## bare W(110) surface, tetrakis(dimethylamido)hafnium adsorbed on a full inhibitor layer of diethyl sulfide (bound by Et2S → C2H5S* + C2H5*; 2.7 per nm²), lateral cell area: 1.48 nm²
rev-vdW-DF2//r2SCAN+rVV10 results
remark: not checked against measurements
molecular adsorption energy (negative if bound): -0.63 eV